Au2Zr3 (space group P4/mmm) by r²SCAN -> interband part of Im ε(ω) at a photon energy of 0.5 eV 107, interband part of Im ε(ω) at a photon energy of 0.75 eV 64, interband part of Im ε(ω) at a photon energy of 1 eV 36, interband part of Im ε(ω) at a photon energy of 1.25 eV 30, interband part of Im ε(ω) at a photon energy of 1.5 eV 23, interband part of Im ε(ω) at a photon energy of 2 eV 15